Formula, Symmetry, System, Functional, Remark, Result
Ta7Ru, "I4/mmm, #139", -, PET-OMat-S (machine-learned potential), -, lowest zone-centre optic mode frequency (negative when imaginary) 103.3 cm^-1
TaW2Ru, "Fm-3m, #225", -, PET-MAD-S 1.6 (machine-learned potential), -, lowest zone-centre optic mode frequency (negative when imaginary) 144.3 cm^-1
HfAu4, "I4/mmm, #139", -, SevenNet-l3i5 (machine-learned potential), -, lowest zone-centre optic mode frequency (negative when imaginary) 46.37 cm^-1
RbBrF2, "R-3m, #166", -, vdW-DF-cx, -, lowest zone-centre optic mode frequency (negative when imaginary) 76.77 cm^-1
Ge2PbC2, "Ima2, #46", -, PET-MAD-S 1.6 (machine-learned potential), -, lowest zone-centre optic mode frequency (negative when imaginary) 24.93 cm^-1
Ba2AlO4, I4/mmm, -, GGA-PBEsol, -, lowest zone-centre optic mode frequency (negative when imaginary) 96.48 cm^-1
Ce4CuIn3, "P4/mmm, #123", -, PET-OMat-S (machine-learned potential), -, lowest zone-centre optic mode frequency (negative when imaginary) 40.46 cm^-1
MgIrNiGa, "F-43m, #216", -, GGA-PBEsol, -, lowest zone-centre optic mode frequency (negative when imaginary) 152.9 cm^-1
In3GaP3Bi, "Cm, #8", -, PET-OMAD-S (machine-learned potential), -, lowest zone-centre optic mode frequency (negative when imaginary) 25.57 cm^-1
PdCo3SiGe3, Cm, -, MACE-MPA-0 (machine-learned potential), -, lowest zone-centre optic mode frequency (negative when imaginary) 51.67 cm^-1
ErZrBi, "P4/nmm, #129", -, PET-OMat-S (machine-learned potential), -, lowest zone-centre optic mode frequency (negative when imaginary) 53.35 cm^-1
SmHfSi, "I4/mmm, #139", -, SevenNet-l3i5 (machine-learned potential), -, lowest zone-centre optic mode frequency (negative when imaginary) 70.01 cm^-1
CaTiCl6, "R-3m, #166", -, r²SCAN+D3(BJ), doubtful: it relaxed to a cell whose proportions differ from the given one's by over 8%, lowest zone-centre optic mode frequency (negative when imaginary) -34.09 cm^-1; ⟨ε_∞⟩ 2.854; directionally averaged long-wavelength refractive index 1.690; optical anisotropy Δn (n_e − n_o) 0.157
La3CuO6, "P2/m, #10", -, GGA-PBEsol, -, lowest zone-centre optic mode frequency (negative when imaginary) 86.89 cm^-1
In2CN2O2, P63/mmc, -, BEEF-vdW, -, lowest zone-centre optic mode frequency (negative when imaginary) 24.82 cm^-1
Hg2PoTe, "P4/mmm, #123", [110] axis strained uniaxially by +2%, HSE, -, lowest zone-centre optic mode frequency (negative when imaginary) 14.77 cm^-1
rock-salt NpS, -, +2.4% isotropic strain within the (001) plane, GGA-PBEsol, -, lowest zone-centre optic mode frequency (negative when imaginary) 276.1 cm^-1
Mg2GeS4, P-3m1, -, GGA-PBEsol, -, lowest zone-centre optic mode frequency (negative when imaginary) 90.42 cm^-1; ⟨ε_∞⟩ 5.539; directionally averaged long-wavelength refractive index 2.353
SnCd3STe3, "P3m1, #156", -, PET-OMat-S (machine-learned potential), -, lowest zone-centre optic mode frequency (negative when imaginary) 23.85 cm^-1
CuNiPt6, "I4/mmm, #139", -, EAM (force field), -, lowest zone-centre optic mode frequency (negative when imaginary) 78.06 cm^-1
rhombohedral S, "R-3, #148", -, r²SCAN+D3(BJ), -, lowest zone-centre optic mode frequency (negative when imaginary) 91.93 cm^-1
TaRhCu2, "Pmmn, #59", -, SevenNet-l3i5 (machine-learned potential), -, lowest zone-centre optic mode frequency (negative when imaginary) 65.85 cm^-1
Co4Pd3Fe2, "C2/m, #12", -, GGA-PBEsol, -, lowest zone-centre optic mode frequency (negative when imaginary) 127.7 cm^-1
Zn6Se4TeS, C222, -, Stillinger-Weber (force field), -, lowest zone-centre optic mode frequency (negative when imaginary) 91.10 cm^-1
Ru2Co2Ag, "I4mm, #107", -, r²SCAN, doubtful, lowest zone-centre optic mode frequency (negative when imaginary) 93.53 cm^-1
VNi2Al, "P4/mmm, #123", -, r²SCAN, -, lowest zone-centre optic mode frequency (negative when imaginary) 168.9 cm^-1
Ge, Ia-3, -, GGA-PBEsol, -, lowest zone-centre optic mode frequency (negative when imaginary) 72.11 cm^-1
Rb2Zn2PAs, P3m1, -, GGA-PBEsol, -, lowest zone-centre optic mode frequency (negative when imaginary) -26.86 cm^-1
YInAl2O6, "Cm, #8", -, SevenNet-0 (machine-learned potential), -, lowest zone-centre optic mode frequency (negative when imaginary) -111.3 cm^-1
ScLu5N6, C2/m, -, GGA-PBEsol, -, lowest zone-centre optic mode frequency (negative when imaginary) 112.5 cm^-1
Nb5As, "Cmmm, #65", -, PET-OMat-S (machine-learned potential), -, lowest zone-centre optic mode frequency (negative when imaginary) 64.03 cm^-1
Li3VSSe3, "R3m, #160", -, r²SCAN, -, lowest zone-centre optic mode frequency (negative when imaginary) 48.54 cm^-1